Calculated properties

gaseous InH(OEt)⁻, singlet, anion of: ethoxohydridoindium / ωB97X-D3(BJ) / In partial atomic charge (Hirshfeld): -0.15 e / net Hirshfeld charge on the single-atom hydrogen ligand of the central indium: -0.28 e / q_Hirshfeld(OEt): -0.57 e
an extra Cu atom in amorphous Ta3N5, charge +2, mean over cells / HSE06 on r²SCAN geometries (remark: not checked against measurements; a learned potential made the glass; charge or spin leaves the guest in some cells) / barrier for 10 Å migration out of its deepest site: 2.15 eV
an isolated pair of neutral Al and Pd atoms, lowest electronic state found, relative to the separate atoms / scalar-relativistic Hartree-Fock (remark: not checked against measurements) / two-body interaction energy at 0.5 Å separation: 1135.3 eV / two-body interaction energy at 0.6 Å separation: 647.9 eV / two-body interaction energy at 0.7 Å separation: 392.4 eV / two-body interaction energy at 0.8 Å separation: 246.8 eV / two-body interaction energy at 0.9 Å separation: 157.0 eV / two-body interaction energy at 1 Å separation: 99.17 eV
Σ21 coincidence site lattice (42̄1)[112̄] symmetric tilt boundary in face-centred cubic Au / r²SCAN / largest interstitial void radius, measured to the nearest nucleus: 2.36 Å
cubic Al1 Co1 [No. 221], freestanding 1.4 nm (110) film, 7 atomic layers / RPBE on rescaled PBEsol geometries / electronic density of states at the Fermi energy, N(E_F): 0.482 states/(eV atom)
[In(CH₃N₅)(OH)₂(H₂O)₃]⁺(aq), distorted octahedral, singlet, ligand bound by 1 ring N, protonated at ring N; ligand, in any protonation state: 5-aminotetrazolate / ωB97M-V/SMD//B3LYP-D4 with no outer waters / E_HOMO: -9.628 eV / ε_LUMO (orbital may be diffuse): 0.210 eV / continuum solvation energy: -339.5 kJ mol⁻¹ / total dipole moment (COM origin): 7.60 D
amorphous In-Ga-Zn oxide (In:Ga:Zn = 2:1:2), In atom (neighbours O at 2.08, 2.09, 2.11, 2.28 and 2.31 Å; nearest metal Ga at 3.06 Å; 3.32 Å from the defect) at interstitial H (charge 0; as H on metal; nearest metals Zn at 1.7 Å, Zn at 2.8 Å, Ga at 2.9 Å, In at 3.2 Å and In at 3.3 Å) / r²SCAN (remark: a learned potential made the glass; the structure isn't a minimum in HSE06; this form is never the stable one in HSE06) / atomic s spin population ρ_s in the PAW sphere: -0.001 electrons / p-projected spin density integrated over the atomic PAW sphere: -0.001 electrons / n_d↑ − n_d↓ in the atom's PAW sphere: 0.000 electrons
OH elimination from gaseous AlCl(OH)₂⁺ yielding AlCl(OH)⁺ / ωB97M-V//ωB97X-D3(BJ) (remark: not checked against measurements) / energy change on dissociation at 0 K: 1.86 eV
gas-phase reaction GaF3(NHMe2) → GaF3 + HNMe2 / a collision-limit estimate on ωB97M(2)//PBE0-D3(BJ) (remark: not checked against measurements) / log10 of the upper limit to the high-pressure-limit rate constant (s⁻¹) at 200 °C: -1.6 / log10 of the upper limit to the high-pressure-limit rate constant (s⁻¹) at 300 °C: 1.8 / log10 of the upper limit to the high-pressure-limit rate constant (s⁻¹) at 400 °C: 4.2
monoclinic Hf1 O4 Zr1 [No. 7], oxygen vacancy, polar orthorhombic phase, Hf and Zr in alternate (001) planes, charge +2, on the O site with 2 Hf at 2.04 to 2.14 Å and 1 Zr at 2.17 Å, atom: Zr with 6 O at 2.02 to 2.19 Å, 2.4 Å from the defect / HSE06 ΔSCF on r²SCAN geometries (remark: such values missed their lab check, which had only other elements) / change in zirconium 3d binding energy from its perfect-crystal value: 0.34 eV
gaseous Zr(C14H14)Cl2 (C14H14 has SMILES c1c[cH-]c(C2CCC2c2ccc[cH-]2)c1), from the crystal with space group P21/c, 4 formula units per primitive cell / rev-vdW-DF2 / total dipole moment: 5.30 D / average zirconium–chlorine bond length: 2.423 Å / average zirconium–carbon bond length: 2.531 Å
amorphous indium gallium zinc oxide with an atomic ratio of In:Ga:Zn = 4:1:1, O atom (bonded to 4 In at 2.16 to 2.45 Å), defect-free, quenched sample 3 / LAK on r²SCAN geometries (remark: such values missed their lab check; a learned potential made the glass) / ¹⁷O quadrupolar coupling constant C_Q: 1.51 MHz